According to r2SCAN, cubic V<sub>6</sub>AuSn [Pm-3] has a DOS(E<sub>F</sub>) of 1.06 per eV per atom.

At the r2SCAN level, orthorhombic YAg<sub>5</sub>Ga<sub>7</sub> [Imm2] shows a DOS(E<sub>F</sub>) of 0.26 per eV per atom.

According to r2SCAN, Ti2VGa [P42/mmc] has a DOS(E<sub>F</sub>) of 1.04 per eV per atom.

At the r2SCAN level, hexagonal Y<sub>3</sub>Pt<sub>2</sub>ZnIn<sub>3</sub> [P-62m] shows a DOS(E<sub>F</sub>) of 0.37 per eV per atom.

At the r2SCAN+rVV10 level, orthorhombic Sr<sub>2</sub>Pd<sub>2</sub>Bi<sub>3</sub> [Cmcm] shows a DOS(E<sub>F</sub>) of 0.33 per eV per atom.

At the r2SCAN level, YCu2Ge2 [I4/mmm] shows a DOS(E<sub>F</sub>) of 0.22 per eV per atom.

According to r2SCAN, monoclinic Pd<sub>7</sub>In<sub>5</sub> [C2/m] has a DOS(E<sub>F</sub>) of 0.35 per eV per atom.

According to r2SCAN, monoclinic MnPd<sub>4</sub>Sb [C2/m] has a DOS(E<sub>F</sub>) of 0.38 per eV per atom.

At the r2SCAN level, tetragonal CaPd<sub>2</sub>Al<sub>4</sub> [P4<sub>2</sub>/mnm] shows a DOS(E<sub>F</sub>) of 0.44 per eV per atom.

At the r2SCAN level, orthorhombic La<sub>6</sub>ZnIn<sub>5</sub> [Cmmm] shows a DOS(E<sub>F</sub>) of 0.61 per eV per atom.

According to r2SCAN, monoclinic Mn<sub>2</sub>Au<sub>6</sub>In [C2/m] has a DOS(E<sub>F</sub>) of 0.36 per eV per atom.

At the r2SCAN level, trigonal CuZnSb<sub>2</sub> [P-3m1] shows a DOS(E<sub>F</sub>) of 0.44 per eV per atom.

At the r2SCAN level, MgNiSn2 [Cmcm] shows a DOS(E<sub>F</sub>) of 0.37 per eV per atom.

According to r2SCAN, tetragonal PtAl<sub>4</sub>Ge [P4/mmm] has a DOS(E<sub>F</sub>) of 0.20 per eV per atom.

According to r2SCAN, BaPdIn [C2/m] has a DOS(E<sub>F</sub>) of 0.56 per eV per atom.

At the r2SCAN+U level, monoclinic MnOF [Pm] shows a DOS(E<sub>F</sub>) of 0.059 per eV per atom.

According to r2SCAN, SrPd2Cu3 [P6/mmm] has a DOS(E<sub>F</sub>) of 0.30 per eV per atom.

At the r2SCAN level, orthorhombic Y<sub>3</sub>RhPt<sub>2</sub> [Cmmm] shows a DOS(E<sub>F</sub>) of 0.47 per eV per atom.

According to r2SCAN+rVV10, La3PSe2 [P-3m1] has a DOS(E<sub>F</sub>) of 0.44 per eV per atom.

At the r2SCAN+U level, tetragonal Sr<sub>2</sub>TiTaO<sub>6</sub> [P4/mmm] shows a DOS(E<sub>F</sub>) of 0.13 per eV per atom.

According to r2SCAN, orthorhombic VNi<sub>6</sub>Rh [Amm2] has a DOS(E<sub>F</sub>) of 1.23 per eV per atom.

According to r2SCAN, Y3Pd4In7 [C2/m] has a DOS(E<sub>F</sub>) of 0.43 per eV per atom.

According to r2SCAN, monoclinic SrAg<sub>3</sub>In [Cm] has a DOS(E<sub>F</sub>) of 0.38 per eV per atom.

At the r2SCAN level, orthorhombic Y<sub>2</sub>Al<sub>3</sub>Sn<sub>4</sub> [Cmce] shows a DOS(E<sub>F</sub>) of 0.32 per eV per atom.